Calculated properties

formula, case, method, remark, result
amorphous SiO2 with 4.1 OH per nm², "tricarbonyl(trimethylenemethane)ruthenium adsorbed on a full inhibitor layer of trimethoxy(phenyl)silane (bound by SiPh(OMe)3 + H* → SiC8H11O2* + CH4O; 2.1 per nm²), less one molecule per cell,, 1.45 nm² cell", transition-state theory on optB88-vdW//r2SCAN+rVV10, not checked against measurements; one patch of a glass that a learned potential made; the reference layer relaxed to a lower form; the slab has a lower form; with estimated vibrations, Arrhenius activation energy of molecular desorption at 250 °C 0.88 eV; base-10 logarithm of the rate constant for desorption of the intact molecule in s⁻¹ at 150 °C 7.1; base-10 logarithm of the rate constant for desorption of the intact molecule in s⁻¹ at 250 °C 9.1; base-10 logarithm of the rate constant for desorption of the intact molecule in s⁻¹ at 350 °C 10.4
CH3CO* dissociation to CH2CO* + H* at the (111) surface of iridium, -, rev-vdW-DF2, not checked against measurements, reaction energy at infinite separation of the adsorbed species 0.23 eV